Calculated properties

When intermetallic PdInGa$_2$ (Cmcm, No. 63) is calculated with r2SCAN meta-GGA, the C$_{44}$ is 36.8 GPa, the C$_{55}$ is 63.5 GPa and the C$_{66}$ is 20.1 GPa.
When intermetallic Ti$_2$PdAl (P4/mmm, No. 123) is calculated with r2SCAN meta-GGA, the R at λ = 450 nm is 47 %, the R at λ = 550 nm is 49 %, the R at λ = 633 nm is 53 % and the R at λ = 650 nm is 53 %.
We ran r2SCAN meta-GGA on intermetallic PtAu$_8$Zn$_2$ (C2/m, No. 12) and found that its color coordinate L* is 83, its redness (a*) is 3, its CIELAB b* (+ yellow, − blue) is 10 and its C* (CIELAB color) is 11.
When intermetallic Sr$_3$Sn$_4$ (Immm, No. 71) is calculated with r2SCAN meta-GGA, the density of states at the Fermi level with spin-orbit coupling is 0.42 per eV per atom.